Crystal, Symmetry, Functional, Volume [Å3/atom]
LiMgTlF4 (lithium magnesium thallium fluoride), "I4mm, #107", mBEEF, 16
Si2GeSn, P3m1, LDA, 23